Formula  Space group  Method  Result
Cu₃Sc  Pmmn  r²SCAN  Cu–Cu nearest-neighbor distance 2.52 Å; NN Sc–Cu separation 2.68 Å
LaY3S4  Pm-3m  r²SCAN  NN La–S separation 2.82 Å; NN Y–S separation 2.82 Å
Al₂Mg₃Se₆  R3  r2SCAN+rVV10  NN Al–Se separation 2.40 Å; NN Mg–Se separation 2.46 Å
WRb₂F₆  P-3m1  r2SCAN+U  NN W–F separation 1.98 Å; NN Rb–F separation 2.92 Å
Mo₃WZr₂  R-3m  r²SCAN  Mo–Mo nearest-neighbor distance 2.68 Å; NN W–Mo separation 2.69 Å; NN Zr–W separation 3.15 Å
ZrNiAl-type SnPdLa  -  r²SCAN  NN Pd–Sn separation 2.83 Å; NN La–Pd separation 3.13 Å
NbAmNaKO₅  P4/nmm  r²SCAN  NN Nb–O separation 1.84 Å; NN Na–O separation 2.27 Å; NN Am–O separation 2.46 Å; NN K–O separation 2.87 Å
NbWCr4  F-43m  r²SCAN  Cr–Cr nearest-neighbor distance 2.41 Å; NN Nb–Cr separation 2.84 Å; NN W–Cr separation 2.84 Å
Zn₂O₁₀Se₂  P2₁/c  r²SCAN  O–O nearest-neighbor distance 1.20 Å; NN Se–O separation 1.63 Å; NN Zn–O separation 1.93 Å
K2Ag2MgCl6  R-3m  r2SCAN+rVV10  NN Ag–Cl separation 2.45 Å; NN Mg–Cl separation 2.48 Å; NN K–Cl separation 3.17 Å
La6AgN3  P21/m  r2SCAN+rVV10  NN La–N separation 2.37 Å; NN Ag–La separation 3.13 Å
AlCdCsSb₂  Cmme  r2SCAN+rVV10  NN Cd–Sb separation 2.68 Å; NN Al–Sb separation 2.73 Å; NN Cs–Sb separation 3.97 Å